Simulation summary

Measurements on unstrained AuAl2 (Fm-3m) find a band gap of 0 eV (a metal, no gap). Calculations on purple plague (gold dialuminide) (under biaxial strain of +1% in the (111) plane) with HSEsol yield a calculated energy gap of 0.00 eV.